Calculated properties

Ag₃F₈ (P1̄, triclinic)
functional: r²SCANh
largest local moment: 0.60 μ_B
magnetic polarization J: 0.00 T

Co₅Mo₇N₁₂ (R3̄, rhombohedral)
functional: r2SCAN
remark: the magnetic order is undecided
largest local moment: 2.28 μ_B
magnetic polarization J: 0.15 T
absolute DOS spin polarization at EF: 30 %
energy advantage of parallel spin alignment over the best alternative arrangement: -19.1 meV per magnetic atom

MnF3 (C2/c)
functional: HSE06
largest local moment: 3.27 μ_B
magnetic polarization J: 0.85 T
lab value: ordered moment = 4 μB (monoclinic, for Mn, neutron diffraction)

CuMn₃Se₄ (I4̄2m, tetragonal)
functional: r²SCAN+rVV10
remark: the magnetic order is undecided
largest local moment: 4.13 μ_B
magnetic polarization J: 0.00 T
absolute DOS spin polarization at EF: 0.0 %
energy advantage of parallel spin alignment over the best alternative arrangement: -2 meV per magnetic atom